DFT results

Calculations on interstitial oxygen in amorphous InGaZnO4 quenched at 270 K/ps (mean over sites) with HISS + transition-state theory with r2SCAN prefactors (remark: a learned potential made the glass; not checked against measurements; it may sooner change its charge at most sites; a lower hop is often missed) yield a log10 ν for the lowest-barrier O–O bond handover to another pair of O, ν in s⁻¹, q = 0, at 100 °C of -10.8, a log10 ν for the lowest-barrier O–O bond handover to another pair of O, ν in s⁻¹, q = 0, at 250 °C of -3.9 and a log10 ν for the lowest-barrier O–O bond handover to another pair of O, ν in s⁻¹, q = 0, at 400 °C of -0.1.